crystal & space group & lab value & method & result \\
\hline
spinel cobalt chromite & - & formation enthalpy = -342.1 kcal/mol (298 K) & r²SCAN & heat of formation -2.13 eV atom⁻¹ \\
LaRh & Fm-3m & - & GGA-PBE & net spin moment 0.00 Bohr magnetons per atom \\
HfZrReTc3 & R3m & - & r²SCAN & elastic shear modulus 31 GPa; elastic modulus (E) 89 GPa \\
Li$_{2}$SnTeO$_{6}$ & Pnn2 & - & r²SCAN & mass density 5.41 g cm⁻³; energy above the convex hull of competing phases -10 meV atom⁻¹; atomization energy per atom 4.32 eV atom⁻¹ \\
ordered Sr$_{0.5}$Ca$_{0.5}$O$_{2}$ & I4$_{1}$/a & - & HSE & calculated direct gap E$_{g}$^dir 5.36 eV; mass density 3.84 g cm⁻³; energy above the convex hull of competing phases 42 meV atom⁻¹ \\
manganese tin fluoride MnSnF$_{4}$ & Cc & - & r²SCAN & heat of formation -2.56 eV atom⁻¹ \\
V2Ru4BeAs & P4/mmm & - & r²SCAN & atomic volume 12.8 Å³/atom \\
Tl2Al4Te9 & P-1 & - & r²SCAN+rVV10 & atomic volume 32.0 Å³/atom \\
zinc manganese oxide ZnMn$_{3}$O$_{6}$ & R3 & - & r²SCAN+U & mass density 5.40 g cm⁻³; energy above the convex hull of competing phases 26 meV atom⁻¹ \\
calcium nickel carbide CaNiC$_{2}$ & Cc & - & GGA-PBE & atomic volume 12.7 Å³/atom \\
GaI$_{2}$Br & P2$_{1}$/c & - & HSE & calculated bandgap energy 3.66 eV \\
hafnium beryllium carbide HfBe$_{2}$C$_{2}$ & P$\bar{3}$m1 & - & HSE & atomic volume 9.1 Å³/atom \\